| compound | space group | system | functional | remark | result |
|---|---|---|---|---|---|
| rhombohedral RbLaSe2 | R-3m | - | DFT (LDA) | - | orientationally averaged effective hole mass (harmonic average) 0.568 m_e |
| trigonal Pb3F4Br2 | P-3m1 | - | DFT (LDA) | - | orientationally averaged effective hole mass (harmonic average) 1.473 m_e; Hill shear modulus 14.57 GPa; aggregate Young's modulus Y (VRH) 39.61 GPa; elastic stiffness constant C11 70.53 GPa; elastic stiffness constant C12 41.95 GPa |
| chlorothiazide (C7H6ClN3O4S2) | P1 | - | HSE06+D3 | doubtful | orientationally averaged effective hole mass (harmonic average) 5.756 m_e |
| monoclinic C8H8Br4 | P21/c | under 2 GPa | rVV10 | - | orientationally averaged effective hole mass (harmonic average) 1.298 m_e |
| rhombohedral Be2BO3H | R-3c | (0001) in-plane biaxial strain of -3% | r2SCAN+rVV10 | - | orientationally averaged effective hole mass (harmonic average) 1.435 m_e; ΔE vs. the undeformed cell 24.51 meV atom⁻¹; average of the two in-plane principal stresses (tension taken as positive) -13.91 GPa |
| trigonal WMoAs2Br2 | P3m1 | (0001) in-plane biaxial strain of -2% | TASK | - | orientationally averaged effective hole mass (harmonic average) 1.731 m_e |
| tetragonal MgSn3O4 | I4mm | sheared by +3.6% between the [110] and [001] axes | DFT (LDA) | - | orientationally averaged effective hole mass (harmonic average) 0.925 m_e |
| YCuS2 | R-3m | - | DFT (r2SCAN) | - | orientationally averaged effective hole mass (harmonic average) 0.629 m_e |
| rhombohedral HgGa4As4Se | R3m | - | SCAN | doubtful: the gap is so narrow that the bands may be inverted | orientationally averaged effective hole mass (harmonic average) 0.058 m_e |
| thiourea (CH4N2S) | Pnma | under 6 GPa | r2SCAN+D3(BJ) | doubtful | orientationally averaged effective hole mass (harmonic average) 1.000 m_e |
| rhombohedral HgZn6Se7 | R3m | - | DFT (r2SCAN) | - | orientationally averaged effective hole mass (harmonic average) 0.368 m_e; Hill shear modulus 26.46 GPa; aggregate Young's modulus Y (VRH) 69.54 GPa; elastic stiffness constant C11 102.3 GPa; elastic stiffness constant C12 42.98 GPa |
| Ag2MgSiTe4 | I-4 | - | DFT (PBEsol) | - | orientationally averaged effective hole mass (harmonic average) 0.247 m_e |